Simulation summary

When the elementary step H2(ads) + F(ads) → HF(ads) + H(ads) on Al/Rh-terminated RhAl(110) at a precoverage of 9.9 F nm⁻² (in-plane cell area 1.01 nm²) is calculated with optB88-vdW//rev-vdW-DF2 (remark: the same calculation in rev-vdW-DF2 missed its lab check on clean surfaces' barriers; the surface itself rearranges; the layer rearranges into a lower form than its reference; the layer has a lower arrangement that the search missed; the barrier may be too high, as the path starts above the reactants' lowest state; the search may have missed a lower arrangement of the layer; may include a further rebuilding of the surface; only an estimate, as no saddle converged), the reverse activation energy relative to the separately adsorbed products is 0.74 eV.
When the reaction Si3H8* → SiH3SiHSiH3* + H* on Si-terminated NbSi2(10-12) precovered with 7.8 CH3 per nm² (1.53 nm² cell) is calculated with optB88-vdW//rev-vdW-DF2 (remark: the same calculation in rev-vdW-DF2 missed its lab check on clean surfaces' barriers; the surface itself rearranges; the layer rearranges into a higher form than its reference, and a lower one may exist; an adsorbed state may be short-lived; the barrier may be too high, as the path starts above the reactants' lowest state; may include a further rebuilding of the surface), the reverse activation energy relative to the separately adsorbed products is 0.84 eV.
We ran RPBE//rev-vdW-DF2 on the reaction Pt(PF3)* → Pt* + PF3* on Si-terminated PtSi(011) (axes b < a < c) precovered with 10.1 Si per nm² (1.58 nm² cell) (remark: the surface itself rearranges; the saddle has no imaginary mode on a rigid slab) and found that its reverse activation energy relative to the separately adsorbed products is 0.47 eV.
We ran RPBE//rev-vdW-DF2 on the elementary step Si3H8* → SiH3SiHSiH3* + H* on the Si-terminated (10-12) surface of TaSi2 at a preadsorbed Si coverage of 11.8 nm⁻² (in-plane cell area 1.53 nm²) and found that its reverse activation energy relative to the separately adsorbed products is 1.98 eV and its transition-state energy referenced to the vapour-phase reactant is 1.01 eV.
When the reaction AlH(CH3)2* → Al(CH3)2* + H* on Al-terminated RuAl(100) precovered with 1.9 dmbd per nm² (1.61 nm² cell, dmbd: 2,3-dimethylbutadiene) is calculated with RPBE//rev-vdW-DF2 (remark: the program warned about an electronic state), the reverse activation energy relative to the separately adsorbed products is 0.80 eV.
We ran RPBE//rev-vdW-DF2 on the reaction SiH2I2* → SiHI2* + H* on Co/Si-terminated CoSi(100) precovered with 8.5 Cl per nm² (1.17 nm² cell) (remark: the surface itself rearranges; the layer rearranges into a higher form than its reference, and a lower one may exist) and found that its reverse activation energy relative to the separately adsorbed products is 0.67 eV.
We ran RPBE//rev-vdW-DF2 on the reaction CH3OH* → CH2OH* + H* on Mo(110) precovered with 6.2 I per nm² (1.12 nm² cell) and found that its reverse activation energy relative to the separately adsorbed products is 0.94 eV, its transition-state energy referenced to the vapour-phase reactant is 1.72 eV and its transition-state energy relative to that on the clean surface, both referenced to the gas phase is 1.09 eV.
When the reaction Mo(CH3NCH2)* → Mo* + CH3NCH2* on Si-terminated Mo3Si(110) precovered with 17.7 Si per nm² (1.35 nm² cell) is calculated with rev-vdW-DF2 (remark: this method missed its lab check on clean surfaces' barriers; the surface itself rearranges; an adsorbed state may be short-lived; the barrier may be too high, as the path starts above the reactants' lowest state; the search may have missed a lower arrangement of the layer; only an estimate, as no saddle converged), the reverse activation energy relative to the separately adsorbed products is 1.53 eV.
We ran optB88-vdW//rev-vdW-DF2 on the reaction SiH2I2* → SiHI2* + H* on Si-terminated tetragonal WSi2(112) precovered with 12.9 O per nm² (1.24 nm² cell) (remark: the same calculation in rev-vdW-DF2 missed its lab check on clean surfaces' barriers; the surface itself rearranges; may include a further rebuilding of the surface) and found that its reverse activation energy relative to the separately adsorbed products is 1.56 eV and its transition-state energy referenced to the vapour-phase reactant is 0.37 eV.
We ran rev-vdW-DF2 on the surface reaction Ir(CH2CCH2)(CO)3(ads) → Ir(CO)3(ads) + CH2CCH2(ads) on CH3C-covered Ir(111) (6.2 CH3C per nm²) (in-plane cell area 1.61 nm²) (remark: this method missed its lab check on clean surfaces' barriers) and found that its reverse activation energy relative to the separately adsorbed products is 0.99 eV.
When SiH3Cl* → SiH2Cl* + H* on the Ni-terminated δ-Ni2Si(100) surface (b < a < c setting) with 5.7 Cl/nm² preadsorbed (in-plane cell area 1.05 nm²) is calculated with rev-vdW-DF2 (remark: this method missed its lab check on clean surfaces' barriers; the barrier may be too high, as the path starts above the reactants' lowest state), the reverse activation energy relative to the separately adsorbed products is 0.60 eV, the transition-state energy referenced to the vapour-phase reactant is -1.05 eV and the transition-state energy relative to that on the clean surface, both referenced to the gas phase is 0.76 eV.
When SiH3CH3(ads) → SiH2CH3(ads) + H(ads) on Si-terminated IrSi(011), axes b < a < c, at an F precoverage of 5.1 nm⁻² (in-plane cell area 1.57 nm²) is calculated with r2SCAN+rVV10//rev-vdW-DF2 (remark: the same calculation in rev-vdW-DF2 missed its lab check on clean surfaces' barriers), the reverse activation energy relative to the separately adsorbed products is 2.00 eV.
We ran optB88-vdW//rev-vdW-DF2 on the reaction Ru(dmpd)* → Ru* + dmpd* on Ru(10-15) precovered with 13.3 O per nm² (1.35 nm² cell, dmpd: 2,4-dimethylpentadienyl) (remark: the same calculation in rev-vdW-DF2 missed its lab check on clean surfaces' barriers; the layer rearranges into a higher form than its reference, and a lower one may exist; the surface itself rearranges; the search may have missed a lower arrangement of the layer; only an estimate, as no saddle converged) and found that its reverse activation energy relative to the separately adsorbed products is 2.01 eV.
We ran RPBE//rev-vdW-DF2 on SiH2I2* → SiHI2* + H* on Br-precovered, Si-terminated tetragonal MoSi2(112) (6.5 Br/nm²) (in-plane cell area 1.24 nm²) (remark: the surface itself rearranges; the layer rearranges into a higher form than its reference, and a lower one may exist; the layer has a lower arrangement that the search missed) and found that its reverse activation energy relative to the separately adsorbed products is 1.45 eV.
When SiH2Cl2* → SiHCl2* + H* over Si-terminated CoSi2(111) in the presence of 0.7 iPr-DAD per nm² (1.49 nm² cell, iPr-dad: 1,4-diisopropyl-1,4-diazabutadiene) is calculated with RPBE//rev-vdW-DF2 (remark: the saddle is mainly another motion than the bond's breaking), the reverse activation energy relative to the separately adsorbed products is 1.32 eV and the transition-state energy referenced to the vapour-phase reactant is 0.66 eV.
We ran RPBE//rev-vdW-DF2 on the reaction SiH3SiH2* → SiH3* + SiH2* on Ru/Si-terminated CsCl-type RuSi(110) precovered with 8.2 Si per nm² (in-plane cell area 0.97 nm²) (remark: a pose with a barely broken bond is lower; an adsorbed state may be short-lived) and found that its reverse activation energy relative to the separately adsorbed products is 1.43 eV.